First-principles data

When Pd3Au3Ag3InSn5 (space group R3, no. 146) is calculated with r2SCAN, the formation energy is -0.14 eV/atom.